Calculated properties

| Formula | Case | Functional | Remark | Result |
|---|---|---|---|---|
| clean rutile TiO$_2$(110) | C atom (in CH3; bonded to 3 H, and to Ti of the surface) of the adsorbed product of the step AlMe3 → AlMe2* + Me*, adsorption density 0.87 nm⁻² | r2SCAN+rVV10 | the product may have lower forms | bond distance R(C–H) 1.09 Å; d(C–Ti_surf) 2.06 Å; height h above the top non-H atom of the adsorbate-free slab 1.2 Å |
| bare monoclinic HfO2(001) | C atom (bonded to 3 H and In; one of 2 alike) of intact adsorbed InMe3, coverage 0.95 per nm² | r2SCAN+rVV10 | the surface is metastable, as it has a lower form | bond distance R(C–H) 1.09 Å; bond distance R(C–In) 2.15 Å; height h above the top non-H atom of the adsorbate-free slab 2.8 Å |
| silanol-terminated SiO$_2$ (α-cristobalite, (101) face) with 4.9 single ≡Si–OH sites per nm² | C atom (in C5H5MgO3; bonded to H, O and 2 C; one of 2 alike) of the adsorbed product of the step O-Mg(C5H5)* + O3 → O-Mg(C5H5O3)* (earlier: MgCp2 binds at O-H and loses Cp as CpH), adsorption density 0.61 nm⁻² | r2SCAN+rVV10 | the product may have lower forms | bond distance R(C–H) 1.09 Å; bond distance R(C–O) 1.45 Å; lower end of the C–C bond-length range 1.49 Å; maximum C–C bond length 1.57 Å; height h above the top non-H atom of the adsorbate-free slab 1.8 Å |